First-principles data

Calculations on Lu2NO (R-3m) with HSE06 yield a theoretical electronic band gap of 0.00 eV.
With MACE-MPA-0 (machine-learned potential), we obtain for SnHg4Se5 (I-4) (remark: without LO-TO splitting) a highest Γ-point phonon frequency of 141 cm-1.